Relaxed structures from a DFT study of an N vacancy near the interface of Si3N4 on the polar faces of GaN

They can include metastable forms and reference structures, such as a clean host or a free molecule. Learned potentials proposed many of the starting structures, and made any amorphous part.

A periodic cell (Ga75H21N145Si50, charge +1), relaxed in r2SCAN:
291
Lattice="11.4786 0 0 -0.4415 11.4701 0 -0.2932 -0.2245 23.9293" pbc="T T T"
H 7.202 10.334 0.036
N 10.185 1.211 0.471
N 0.018 6.603 0.559
N 9.179 4.387 0.667
N 7.001 1.962 0.809
N 6.145 4.99 0.758
N 2.173 8.844 0.836
N 10.549 9.624 0.79
N 4.342 11.071 0.823
N 1.703 0.418 0.865
N 3.841 2.701 0.879
N 0.756 3.537 0.873
N 3.056 5.764 0.861
N 8.309 7.352 0.927
N 5.268 8.07 0.889
N 7.425 10.402 1.02
Ga 8.75 2.489 1.246
Ga 9.241 10.962 1.32
Ga 0.413 1.655 1.391
Ga 5.702 3.177 1.405
Ga 10.94 4.857 1.421
Ga 4.753 6.255 1.406
Ga 1.78 7.016 1.358
Ga 10.133 7.834 1.352
Ga 0.847 10.17 1.39
Ga 6.552 0.278 1.481
Ga 3.389 0.885 1.474
Ga 2.58 4.077 1.473
Ga 7.855 5.558 1.454
Ga 3.922 9.321 1.504
Ga 7.003 8.611 1.553
N 8.794 2.52 3.269
N 10.958 4.841 3.341
N 1.689 7.096 3.348
N 10.1 7.856 3.314
N 9.217 10.947 3.3
N 6.537 0.214 3.424
N 3.477 0.957 3.421
N 0.354 1.749 3.357
N 5.656 3.279 3.369
N 2.565 4.016 3.414
N 7.873 5.561 3.378
N 4.812 6.328 3.38
N 3.909 9.37 3.421
N 0.813 10.128 3.367
N 6.997 8.622 3.461
Ga 1.68 0.46 3.982
Ga 10.082 1.251 3.983
Ga 7.013 2.02 3.958
Ga 3.902 2.755 4.018
Ga 0.797 3.526 3.995
Ga 9.205 4.281 3.982
Ga 6.099 5.047 4.018
Ga 3.023 5.819 3.977
Ga -0.057 6.611 4.005
Ga 8.345 7.346 4.011
Ga 2.119 8.868 4.015
Ga 10.524 9.657 3.967
Ga 7.455 10.435 4.003
Ga 5.229 8.091 4.056
Ga 4.345 11.166 4.054
N 10.072 1.26 5.945
N 6.997 2.026 5.933
N 9.203 4.309 5.938
N 3.019 5.835 5.946
N 10.511 9.677 5.928
N 1.673 0.493 5.952
N 3.894 2.787 5.97
N 0.798 3.553 5.951
N 6.104 5.068 5.968
N -0.076 6.609 5.955
N 8.33 7.372 5.958
N 5.22 8.121 5.997
N 2.125 8.9 5.968
N 7.44 10.438 5.957
N 4.336 11.188 5.997
Ga 6.555 0.247 6.578
Ga 3.438 1.008 6.579
Ga 0.357 1.775 6.591
Ga 8.75 2.531 6.582
Ga 5.662 3.28 6.588
Ga 2.565 4.061 6.594
Ga 10.965 4.823 6.59
Ga 7.873 5.584 6.561
Ga 4.772 6.332 6.604
Ga 1.701 7.106 6.572
Ga 10.093 7.903 6.579
Ga 6.994 8.654 6.574
Ga 3.891 9.401 6.597
Ga 0.795 10.183 6.581
Ga 9.198 10.951 6.585
N 6.538 0.255 8.544
N 3.434 1.038 8.526
N 8.738 2.557 8.543
N 5.65 3.291 8.547
N 7.862 5.611 8.507
N 1.702 7.118 8.515
N 10.096 7.939 8.532
N 6.982 8.671 8.533
N 0.793 10.2 8.549
N 9.18 10.976 8.543
N 0.349 1.801 8.557
N 2.557 4.079 8.564
N 10.966 4.842 8.553
N 4.77 6.341 8.569
N 3.889 9.411 8.552
Ga 9.184 4.351 9.134
Ga -0.062 6.646 9.134
Ga 8.327 7.397 9.105
Ga 5.224 8.13 9.142
Ga 2.106 8.896 9.136
Ga 4.303 11.228 9.111
Ga 1.683 0.526 9.176
Ga 10.063 1.288 9.179
Ga 6.978 2.035 9.182
Ga 3.876 2.809 9.202
Ga 0.811 3.57 9.233
Ga 6.112 5.066 9.155
Ga 2.993 5.853 9.218
Ga 10.503 9.733 9.2
Ga 7.42 10.455 9.171
N 8.343 7.429 11.033
N 1.677 0.553 11.108
N 10.031 1.324 11.132
N 9.168 4.408 11.086
N 6.125 5.054 11.119
N -0.049 6.69 11.065
N 5.213 8.131 11.141
N 2.114 8.889 11.095
N 7.391 10.463 11.143
N 4.252 11.218 11.057
N 6.975 2.027 11.16
N 3.869 2.831 11.162
N 0.799 3.602 11.245
N 2.982 5.878 11.185
N 10.479 9.806 11.197
Ga 3.875 9.423 11.516
Ga 6.446 0.229 11.713
Ga 8.744 2.628 11.731
Ga 10.938 4.933 11.664
Ga 7.854 5.695 11.676
Ga 4.763 6.324 11.739
Ga 10.114 7.969 11.672
Ga 6.997 8.663 11.704
Ga 0.839 10.237 11.734
Ga 3.413 1.036 11.833
Ga 0.335 1.775 11.812
Ga 5.636 3.266 11.759
Ga 9.095 11.071 11.824
Ga 2.578 4.11 11.931
Ga 1.671 7.15 11.86
H 3.569 1.122 13.402
H 0.254 1.519 13.356
N 6.076 0.035 13.542
N 1.328 10.114 13.528
N 8.86 3.026 13.605
N 10.676 5.263 13.597
N 5.1 5.991 13.59
N 10.138 7.92 13.585
N 7.137 8.311 13.556
N 2.937 4.282 13.815
N 7.964 5.958 13.828
N 1.36 7.273 13.799
N 9.011 0.035 13.899
N 5.549 3.078 13.906
H -0.165 4.552 14.029
H 6.53 3.322 14.098
Si 9.055 4.641 14.177
Si 6.348 6.887 14.24
Si 8.613 7.69 14.169
Si -0.209 6.84 14.305
Si 4.543 4.567 14.363
N 3.648 8.869 14.446
H 3.925 9.854 14.377
H 0.473 2.695 14.45
Si 1.897 8.757 14.479
H 9.317 11.015 14.462
Si 5.63 1.324 14.638
Si 6.952 11.17 14.585
Si 8.835 1.73 14.744
Si 0.712 10.759 14.914
N 0.53 3.476 15.11
N 7.269 1.353 15.312
Si 2.159 3.961 15.306
N 1.526 0.794 15.6
N 10.582 10.721 15.595
N 9.18 4.337 15.819
N 5.943 7.498 15.794
N 4.657 0.451 15.923
N 10.119 1.836 15.941
N 8.601 8.007 15.86
Si 4.318 8.147 15.89
N 6.554 10.136 15.86
N 3.303 2.799 15.959
N -0.404 6.699 16.031
N 1.235 9.428 15.996
N 4.697 4.899 16.085
Si 10.624 3.461 16.172
Si 3.044 1.185 16.329
Si -0.108 0.758 16.375
N 2.001 5.353 16.37
Si 7.093 8.6 16.437
H 9.071 5.1 16.478
Si 3.538 6.129 16.647
Si 9.847 7.53 16.93
Si 5.269 10.779 16.893
Si -0.129 9.939 16.985
H 6.324 2.171 17.06
Si 4.413 3.493 17.089
Si 0.542 5.72 17.194
N 4.329 9.274 17.285
N -0.362 4.171 17.613
N 5.609 2.428 17.745
H 6.766 6.019 17.855
N 10.497 8.832 17.876
N 0.095 0.113 17.973
N 2.678 1.253 17.993
N 6.849 0.08 18.131
N 9.357 6.384 18.092
N 7.224 8.818 18.13
H 2.073 0.516 18.336
N 3.865 6.613 18.288
N 3.391 3.967 18.373
H 8.877 1.938 18.568
N 0.596 6.668 18.648
Si 3.808 8.312 18.71
Si 7.88 5.941 18.813
Si 7.493 10.401 18.855
N 9.77 2.082 19.037
Si 2.645 2.596 19.042
Si 10.054 3.794 19.022
Si 5.928 1.256 19.097
N 8.317 4.336 19.29
Si 10.547 0.578 19.393
Si 3.87 5.261 19.407
Si 10.545 6.424 19.384
N 9.122 10.627 19.414
N 2.297 8.61 19.564
Si 10.235 9.232 19.556
Si 6.592 8.228 19.659
N 5.002 -0.047 19.917
N 1.208 2.851 19.995
N 4.926 8.392 19.967
N 5.381 4.651 20.125
N 10.849 4.871 20.087
Si 1.607 7.064 20.051
N 7.436 6.868 20.248
N 3.748 2.224 20.274
N 2.398 5.534 20.329
N 9.892 7.732 20.273
N 6.831 9.842 20.338
N 6.456 2.309 20.401
Si 7.091 3.92 20.396
N 2.17 0.198 20.572
N 0.077 9.752 20.576
Si 0.998 4.469 20.652
Si 1.825 9.934 20.652
Si 4.97 9.933 20.81
Si 3.783 0.632 20.878
Si 4.955 3.148 20.879
Si 1.157 1.471 21.129
H -0.301 10.541 21.116
N 11.035 0.814 21.177
Si 8.703 7.353 21.458
H 0.195 8.141 21.529
N 0.689 7.25 21.606
N 3.278 9.929 21.716
Si 7.392 10.096 21.951
N 7.353 4.245 22.131
N 8.437 0.27 22.17
N 0.695 4.739 22.354
N 9.521 5.985 22.352
N 8.272 8.713 22.355
N 5.656 10.209 22.427
H 7.619 0.804 22.481
N 4.133 0.916 22.534
Si 9.852 1.208 22.515
N 10.117 2.965 22.525
N 4.571 3.562 22.488
H 5.49 6.081 22.5
N 1.687 2.241 22.587
Si -0.199 6.165 22.681
Si 8.957 4.345 22.813
Si 5.801 4.705 22.937
Si 4.142 10.819 23.015
Si 3.437 2.367 23.092
Si 0.366 3.274 23.089
H 1.942 8.622 23.745
H 10.178 9.379 23.698
H 7.973 7.289 23.845
H 5.006 7.896 23.799

A periodic cell (Ga75H21N145Si50, net moment 1 μB), relaxed in r2SCAN:
291
Lattice="11.4786 0 0 -0.4415 11.4701 0 -0.2932 -0.2245 23.9293" pbc="T T T"
H 7.263 10.302 0.019
N 10.137 1.22 0.445
N -0.005 6.619 0.572
N 9.165 4.396 0.71
N 1.668 0.426 0.841
N 6.974 1.965 0.796
N 6.112 4.977 0.777
N 2.15 8.851 0.83
N 10.52 9.628 0.78
N 4.285 11.1 0.8
N 3.805 2.7 0.869
N 0.733 3.56 0.859
N 3.036 5.771 0.861
N 8.283 7.351 0.934
N 5.245 8.078 0.89
N 7.403 10.402 1.012
Ga 8.719 2.493 1.259
Ga 9.218 10.968 1.319
Ga 6.517 0.273 1.448
Ga 0.382 1.668 1.364
Ga 5.67 3.166 1.412
Ga 10.926 4.869 1.443
Ga 4.732 6.26 1.412
Ga 1.764 7.025 1.362
Ga 10.11 7.839 1.359
Ga 0.824 10.176 1.384
Ga 3.348 0.893 1.479
Ga 2.558 4.085 1.475
Ga 7.826 5.558 1.469
Ga 3.9 9.337 1.49
Ga 6.979 8.614 1.554
N 0.347 1.741 3.339
N 8.788 2.505 3.271
N 1.684 7.091 3.346
N 10.097 7.85 3.313
N 9.215 10.94 3.294
N 6.528 0.2 3.399
N 3.463 0.948 3.418
N 5.646 3.26 3.369
N 2.56 4.005 3.411
N 10.958 4.833 3.355
N 7.868 5.55 3.385
N 4.806 6.318 3.38
N 3.903 9.366 3.408
N 0.807 10.124 3.356
N 6.995 8.615 3.458
Ga 1.671 0.451 3.991
Ga 10.084 1.239 3.993
Ga 7.006 1.999 3.959
Ga 3.894 2.739 4.027
Ga 0.795 3.509 4.002
Ga 9.202 4.267 3.988
Ga 6.095 5.03 4.016
Ga 3.015 5.81 3.979
Ga -0.059 6.605 4.016
Ga 8.344 7.337 4.013
Ga 2.115 8.863 4.013
Ga 10.524 9.649 3.972
Ga 7.452 10.431 3.999
Ga 5.223 8.085 4.051
Ga 4.341 11.16 4.052
N 7.014 1.999 5.926
N 9.22 4.279 5.935
N 3.023 5.81 5.938
N 8.351 7.348 5.95
N 10.53 9.655 5.926
N 7.462 10.425 5.946
N 1.689 0.467 5.956
N 10.096 1.232 5.953
N 3.907 2.755 5.972
N 0.812 3.517 5.953
N 6.122 5.037 5.953
N -0.063 6.588 5.958
N 5.234 8.102 5.983
N 2.133 8.882 5.959
N 4.35 11.171 5.992
Ga 6.57 0.221 6.586
Ga 3.45 0.979 6.609
Ga 0.382 1.742 6.621
Ga 8.769 2.5 6.589
Ga 5.679 3.251 6.589
Ga 2.58 4.029 6.597
Ga 10.985 4.795 6.591
Ga 7.891 5.559 6.558
Ga 4.788 6.3 6.58
Ga 1.716 7.091 6.581
Ga 10.111 7.886 6.593
Ga 7.018 8.635 6.557
Ga 3.9 9.382 6.594
Ga 0.811 10.159 6.606
Ga 9.223 10.92 6.604
N 6.573 0.219 8.543
N 8.778 2.511 8.54
N 5.683 3.249 8.538
N 11.01 4.801 8.542
N 7.901 5.574 8.493
N 4.802 6.286 8.519
N 1.73 7.096 8.517
N 10.132 7.917 8.538
N 7.032 8.644 8.495
N 3.911 9.376 8.531
N 3.46 0.992 8.557
N 0.402 1.746 8.588
N 2.59 4.028 8.553
N 0.826 10.164 8.567
N 9.234 10.923 8.563
Ga 9.227 4.313 9.133
Ga 6.15 5.027 9.144
Ga -0.039 6.612 9.134
Ga 8.363 7.362 9.104
Ga 5.266 8.084 9.072
Ga 4.342 11.175 9.139
Ga 10.106 1.239 9.193
Ga 7.013 2.001 9.19
Ga 3.915 2.769 9.219
Ga 0.85 3.525 9.247
Ga 3.026 5.811 9.179
Ga 2.141 8.873 9.18
Ga 7.462 10.419 9.171
Ga 1.723 0.458 9.256
Ga 10.564 9.691 9.276
N 8.392 7.381 11.016
N 5.303 8.041 10.985
N 10.096 1.252 11.133
N 9.234 4.354 11.058
N 6.178 5.003 11.096
N 3.022 5.818 11.122
N -0.038 6.648 11.054
N 2.165 8.853 11.127
N 7.452 10.426 11.141
N 4.317 11.145 11.066
N 1.743 0.449 11.215
N 7.023 2.001 11.162
N 3.925 2.788 11.177
N 0.855 3.539 11.249
N 10.584 9.754 11.31
Ga 4.82 6.266 11.644
Ga 7.044 8.602 11.633
Ga 3.983 9.314 11.571
Ga 6.501 0.197 11.709
Ga 8.815 2.576 11.702
Ga 10.995 4.883 11.668
Ga 7.907 5.635 11.716
Ga 10.123 7.914 11.741
Ga 0.387 1.714 11.849
Ga 5.691 3.254 11.787
Ga 1.696 7.075 11.784
Ga 3.502 0.983 11.858
Ga 2.631 4.078 11.936
Ga 9.158 11.009 11.858
Ga 0.971 10.143 11.98
H 3.643 1.122 13.418
H 0.298 1.463 13.386
N 9.068 2.935 13.548
N 5.017 6.152 13.546
N 7.056 8.294 13.516
N 4.189 8.79 13.463
N 6.151 0.134 13.551
N 10.856 5.227 13.609
N 8.127 5.758 13.64
N 10.021 7.832 13.645
N 1.445 7.198 13.719
N 2.95 4.348 13.817
H 4.394 9.729 13.85
N 9.075 -0.019 13.941
N 5.607 3.236 13.936
N 1.676 9.89 13.896
H 0.04 4.548 14.017
Si 5.544 7.675 14.038
H 6.573 3.539 14.122
Si 9.219 4.565 14.089
Si 8.423 7.416 14.146
Si -0.174 6.878 14.289
Si 2.546 8.426 14.281
Si 4.532 4.763 14.4
H 0.501 2.592 14.464
H 9.357 10.919 14.469
Si 5.729 1.465 14.623
Si 6.994 11.226 14.618
Si 8.947 1.706 14.723
N 0.582 3.349 15.145
N 7.364 1.423 15.31
Si 2.161 3.962 15.28
Si 1.043 10.475 15.323
N 1.638 0.686 15.625
N 9.249 4.254 15.747
N 10.803 10.535 15.702
N 5.548 7.765 15.751
N 4.729 0.633 15.882
N 10.2 1.749 15.939
N 3.366 2.863 15.906
N 8.369 7.838 15.862
N 6.562 10.216 15.902
N -0.444 6.807 16.039
Si 10.671 3.394 16.188
N 4.62 5.039 16.165
Si 4.002 8.248 16.227
Si -0.013 0.685 16.328
Si 3.092 1.272 16.309
H 9.067 5.015 16.39
N 1.859 5.293 16.371
Si 6.915 8.596 16.411
Si 9.71 7.562 16.912
N 1.356 9.633 16.916
Si 5.228 10.944 16.851
H 6.358 2.228 17.139
Si 4.474 3.539 17.058
Si 3.303 5.665 17.236
Si 0.435 5.763 17.179
N 4.071 9.691 17.247
Si -0.277 10.03 17.315
N 3.197 7.368 17.471
N 11.063 4.192 17.63
N 5.617 2.493 17.792
N 2.606 1.453 17.945
H 6.735 5.982 17.856
Si 2.586 8.975 17.937
N -0.061 0.177 18.043
N 10.229 8.868 17.971
N 9.329 6.384 18.095
N 6.976 8.769 18.122
N 6.751 0.131 18.167
H 2.052 0.707 18.348
N 3.405 4.196 18.26
H 8.78 2.064 18.541
N 0.556 6.731 18.66
Si 7.859 5.929 18.812
Si 7.282 10.353 18.866
N 9.66 2.147 19.047
Si 2.654 2.828 18.964
Si 10.029 3.845 19.046
Si 5.818 1.282 19.16
Si 10.361 0.623 19.396
N 8.309 4.362 19.354
Si 10.497 6.482 19.39
N 8.905 10.657 19.486
N 2.047 8.844 19.563
Si 6.407 8.093 19.668
Si 10.033 9.273 19.667
N 4.878 -0.114 19.943
Si 4.273 6.12 19.929
N 1.275 3.03 20.002
N 3.811 2.293 20.108
N 10.855 4.941 20.097
Si 1.538 7.237 20.064
N 7.423 6.845 20.232
N 4.793 7.88 20.214
N 5.453 4.798 20.304
N 9.833 7.739 20.336
N 6.563 9.721 20.306
N 6.394 2.371 20.437
N 2.514 5.844 20.357
N 2.075 0.311 20.543
Si 7.103 3.948 20.485
Si 1.047 4.638 20.648
N -0.134 9.873 20.691
Si 1.617 10.069 20.735
Si 3.709 0.728 20.797
Si 4.709 9.722 20.831
Si 4.907 3.27 20.856
N 10.937 0.935 21.131
Si 1.076 1.599 21.073
H -0.511 10.7 21.171
Si 8.616 7.346 21.473
N 0.625 7.357 21.638
H 0.074 8.216 21.577
N 3.071 9.873 21.776
Si 7.203 10.073 21.903
N 8.323 0.256 22.155
N 7.344 4.244 22.213
N 8.136 8.723 22.32
N 0.705 4.819 22.354
N 9.482 6.01 22.39
N 5.482 10.142 22.409
H 7.522 0.802 22.493
N 4.04 0.941 22.471
Si 9.76 1.239 22.502
N 10.084 3.013 22.538
N 4.481 3.605 22.477
N 1.629 2.291 22.562
H 5.483 6.106 22.585
Si -0.235 6.222 22.694
Si 8.94 4.372 22.867
Si 5.766 4.703 22.957
Si 4.014 10.834 22.986
Si 3.377 2.385 23.084
Si 0.334 3.337 23.071
H 1.921 8.629 23.737
H 10.16 9.388 23.688
H 4.991 7.911 23.8
H 7.94 7.276 23.852

A periodic cell (Ga75H21N145Si50, charge -1), relaxed in r2SCAN:
291
Lattice="11.4786 0 0 -0.4415 11.4701 0 -0.2932 -0.2245 23.9293" pbc="T T T"
H 7.193 10.344 0.03
N 10.175 1.228 0.465
N 0.002 6.614 0.558
N 9.167 4.398 0.671
N 6.991 1.972 0.803
N 6.134 5.002 0.761
N 2.162 8.854 0.824
N 10.538 9.633 0.778
N 4.326 11.09 0.83
N 1.691 0.429 0.854
N 3.82 2.718 0.88
N 0.743 3.554 0.864
N 3.044 5.775 0.855
N 8.297 7.361 0.923
N 5.257 8.083 0.879
N 7.417 10.413 1.014
Ga 8.741 2.497 1.243
Ga 1.766 7.026 1.348
Ga 10.123 7.843 1.346
Ga 9.233 10.974 1.31
Ga 0.403 1.669 1.38
Ga 5.687 3.185 1.395
Ga 10.927 4.868 1.42
Ga 4.742 6.265 1.401
Ga 0.837 10.18 1.38
Ga 6.542 0.287 1.474
Ga 3.374 0.9 1.469
Ga 2.563 4.091 1.472
Ga 7.844 5.566 1.452
Ga 6.993 8.623 1.542
Ga 3.91 9.334 1.493
N 0.349 1.746 3.347
N 8.79 2.514 3.264
N 10.952 4.838 3.337
N 1.68 7.096 3.335
N 10.095 7.856 3.304
N 9.214 10.945 3.289
N 6.532 0.211 3.414
N 3.468 0.955 3.413
N 5.649 3.272 3.358
N 2.557 4.014 3.408
N 7.869 5.557 3.371
N 4.805 6.325 3.37
N 6.993 8.621 3.448
N 3.901 9.368 3.408
N 0.806 10.129 3.353
Ga 1.674 0.457 3.984
Ga 10.08 1.245 3.986
Ga 7.008 2.014 3.958
Ga 3.895 2.749 4.016
Ga 0.791 3.52 3.994
Ga 9.199 4.275 3.981
Ga 6.095 5.04 4.007
Ga 3.013 5.817 3.97
Ga -0.065 6.609 4.003
Ga 8.341 7.343 4.003
Ga 5.223 8.089 4.045
Ga 2.111 8.866 4.007
Ga 10.52 9.655 3.965
Ga 7.453 10.435 3.998
Ga 4.34 11.165 4.048
N 1.675 0.476 5.948
N 10.077 1.24 5.944
N 7 2.007 5.924
N 0.797 3.53 5.942
N 9.203 4.289 5.928
N 6.108 5.046 5.946
N 3.01 5.819 5.928
N -0.081 6.596 5.944
N 8.332 7.355 5.939
N 10.511 9.662 5.918
N 7.446 10.429 5.943
N 3.895 2.765 5.961
N 5.221 8.107 5.975
N 2.118 8.888 5.95
N 4.338 11.177 5.983
Ga 6.555 0.226 6.586
Ga 3.44 0.988 6.596
Ga 0.362 1.754 6.606
Ga 8.753 2.509 6.586
Ga 5.664 3.26 6.586
Ga 2.566 4.038 6.588
Ga 10.967 4.805 6.585
Ga 7.874 5.568 6.558
Ga 4.773 6.308 6.578
Ga 1.698 7.096 6.57
Ga 10.089 7.891 6.583
Ga 7.001 8.641 6.558
Ga 3.887 9.389 6.584
Ga 0.792 10.167 6.593
Ga 9.203 10.929 6.6
N 6.545 0.221 8.541
N 3.44 1.001 8.538
N 8.749 2.519 8.534
N 5.658 3.255 8.531
N 2.564 4.037 8.54
N 10.978 4.812 8.532
N 7.87 5.584 8.491
N 4.774 6.296 8.515
N 1.697 7.1 8.502
N 10.09 7.922 8.524
N 6.998 8.65 8.492
N 3.888 9.384 8.513
N 0.792 10.175 8.549
N 0.363 1.766 8.565
N 9.195 10.937 8.553
Ga 9.195 4.321 9.132
Ga 6.118 5.034 9.148
Ga -0.076 6.625 9.122
Ga 8.322 7.373 9.118
Ga 5.234 8.094 9.081
Ga 4.312 11.179 9.14
Ga 1.691 0.484 9.215
Ga 10.076 1.249 9.194
Ga 6.985 2.003 9.188
Ga 3.887 2.777 9.214
Ga 0.823 3.542 9.238
Ga 2.997 5.819 9.178
Ga 2.118 8.881 9.152
Ga 7.428 10.419 9.184
Ga 10.52 9.697 9.252
N -0.095 6.667 11.036
N 8.327 7.393 11.029
N 5.25 8.054 10.991
N 10.057 1.263 11.135
N 9.192 4.359 11.054
N 6.131 5.001 11.092
N 2.979 5.83 11.117
N 2.126 8.869 11.081
N 4.275 11.147 11.067
N 1.694 0.495 11.151
N 6.99 1.992 11.153
N 3.888 2.792 11.164
N 0.823 3.566 11.231
N 7.406 10.417 11.152
N 10.514 9.76 11.261
Ga 3.935 9.318 11.597
Ga 6.46 0.192 11.72
Ga 8.773 2.584 11.712
Ga 10.954 4.9 11.658
Ga 7.858 5.637 11.72
Ga 4.779 6.282 11.662
Ga 10.062 7.927 11.745
Ga 6.971 8.598 11.695
Ga 3.45 0.986 11.844
Ga 0.354 1.746 11.837
Ga 5.657 3.239 11.777
Ga 1.646 7.097 11.75
Ga 0.887 10.184 11.848
Ga 2.601 4.088 11.948
Ga 9.108 11.017 11.865
H 3.597 1.117 13.402
H 0.29 1.547 13.379
N 4.985 6.133 13.536
N 4.087 8.78 13.51
N 6.126 0.088 13.559
N 8.991 2.945 13.564
N 10.813 5.247 13.584
N 8.073 5.755 13.632
N 9.936 7.847 13.646
N 6.939 8.282 13.575
N 1.366 7.288 13.666
N 1.515 10.042 13.673
N 2.98 4.306 13.815
N 9.043 -0.026 13.947
N 5.608 3.161 13.908
H 4.343 9.699 13.912
H 0.016 4.594 14.013
H 6.582 3.436 14.096
Si 9.176 4.579 14.09
Si 8.333 7.413 14.167
Si 5.423 7.639 14.179
Si 2.381 8.611 14.159
Si -0.231 6.909 14.268
Si 4.584 4.696 14.352
H 0.63 2.734 14.514
H 9.349 10.937 14.483
Si 5.703 1.392 14.648
Si 6.964 11.157 14.638
Si 8.911 1.702 14.736
Si 0.915 10.62 15.118
N 0.637 3.507 15.181
N 7.338 1.364 15.335
Si 2.238 4.101 15.351
N 1.607 0.788 15.578
N 10.715 10.665 15.628
N 9.249 4.316 15.754
N 4.68 0.542 15.908
N 10.207 1.844 15.909
N 5.407 7.588 15.874
N 8.313 7.797 15.88
N 6.465 10.114 15.879
N 3.337 2.886 15.983
N -0.42 6.813 16.015
N 4.701 5.015 16.076
Si 10.695 3.486 16.169
Si -0.023 0.77 16.313
Si 3.08 1.273 16.322
H 9.08 5.097 16.374
N 2.1 5.525 16.37
Si 6.778 8.478 16.433
Si 2.828 8.774 16.407
Si 3.762 6.489 16.64
N 1.328 9.65 16.559
Si 9.71 7.559 16.876
Si 5.194 10.831 16.895
H 6.328 2.249 17.072
Si 4.426 3.614 17.086
Si 0.597 5.847 17.152
Si -0.222 10.051 17.184
N 4.059 9.582 17.478
N -0.34 4.25 17.606
N 5.621 2.521 17.759
H 6.738 6.044 17.851
N 10.303 8.881 17.875
N 0.02 0.203 17.988
N 2.694 1.322 17.989
N 6.808 0.124 18.122
N 9.331 6.412 18.089
N 7.048 8.816 18.126
H 2.181 0.533 18.357
N 3.406 4.032 18.394
N 4.037 6.69 18.358
H 8.814 2.045 18.59
N 0.576 6.764 18.645
Si 7.853 5.982 18.807
Si 3.8 8.377 18.78
Si 7.419 10.411 18.82
N 9.724 2.166 19.031
Si 2.651 2.662 19.036
Si 10.05 3.872 18.988
Si 5.919 1.31 19.092
N 8.299 4.389 19.304
Si 10.47 0.646 19.366
Si 3.887 5.327 19.41
Si 10.524 6.483 19.353
N 9.049 10.68 19.413
N 2.273 8.635 19.619
Si 10.143 9.264 19.571
Si 6.522 8.249 19.689
N 4.999 0.022 19.956
N 1.197 2.904 19.981
N 10.839 4.937 20.078
Si 1.575 7.109 20.065
N 4.879 8.442 20.074
N 5.377 4.688 20.171
N 3.711 2.273 20.306
N 2.387 5.592 20.319
N 7.399 6.901 20.256
N 9.858 7.756 20.292
N 6.804 9.877 20.338
N 6.443 2.347 20.413
Si 7.071 3.964 20.399
N 0.026 9.799 20.548
N 2.143 0.236 20.565
Si 0.984 4.52 20.629
Si 1.784 9.971 20.66
Si 4.955 10.002 20.83
Si 3.756 0.674 20.891
Si 4.942 3.179 20.892
Si 1.13 1.518 21.098
H -0.34 10.617 21.053
N 11.001 0.866 21.152
Si 8.664 7.375 21.458
H 0.153 8.178 21.542
N 0.658 7.293 21.628
N 3.24 9.989 21.739
Si 7.371 10.132 21.943
N 7.338 4.271 22.144
N 8.42 0.303 22.175
N 0.678 4.772 22.343
N 9.492 6.011 22.364
N 8.24 8.742 22.357
N 5.64 10.264 22.445
H 7.604 0.832 22.5
Si 9.837 1.241 22.499
N 10.099 2.997 22.527
N 4.553 3.593 22.505
H 5.48 6.115 22.523
N 4.105 0.955 22.551
N 1.658 2.268 22.577
Si -0.227 6.19 22.674
Si 8.939 4.369 22.815
Si 5.787 4.73 22.937
Si 4.116 10.859 23.022
Si 3.408 2.402 23.09
Si 0.349 3.307 23.076
H 1.93 8.632 23.732
H 10.164 9.387 23.687
H 7.963 7.293 23.841
H 4.993 7.907 23.789
